First-principles data

When Pd$_8$Fe$_3$ in C2/m is calculated with DFT (r2SCAN), the shear modulus is 60 GPa and the elastic modulus (E) is 163 GPa.
When SrAs$_2$O$_6$ in P-31m is calculated with r2SCAN+rVV10, the V/N is 12.3 Å^3/atom.